## Mn-Pd-Zn compound Mn<sub>2</sub>Pd<sub>5</sub>Zn [Pbam, No. 55]
r2SCAN meta-GGA results
V<sub>zz</sub> at the Mn nucleus: -0.76 ×10²¹ V/m²
EFG asymmetry parameter η at the Mn site: 0.56
Mn quadrupolar coupling constant C<sub>Q</sub> (absolute value): 6.04 MHz
highest-frequency Mn NQR line: 1.72 MHz
V<sub>zz</sub> at the Zn nucleus: 2.17 ×10²¹ V/m²
EFG asymmetry parameter η at the Zn site: 0.28

## uranium tin fluoride USnF<sub>6</sub> [P2/c, No. 13]
r2SCAN+rVV10 results
hole effective mass at 5 degrees from the crystallographic c direction: 8.1 mₑ
hole effective mass at 5° from the normal to the bc plane: 25 mₑ

## Sr-Mg-Pt compound Sr<sub>2</sub>Mg<sub>4</sub>Pt<sub>3</sub> [P-62m, No. 189]
r2SCAN meta-GGA results
Fermi-level DOS including spin-orbit effects: 0.34 per eV per atom

## Ca-Cu-In-Sn compound Ca<sub>2</sub>CuIn<sub>6</sub>Sn<sub>2</sub> [P4/mmm, No. 123]
r2SCAN meta-GGA results
volume-normalised absorption cross-section of a small spherical particle in water over 400–700 nm: 10 μm²/μm³
volume-normalised absorption cross-section of a small spherical particle in water over 700–1350 nm: 2.7 μm²/μm³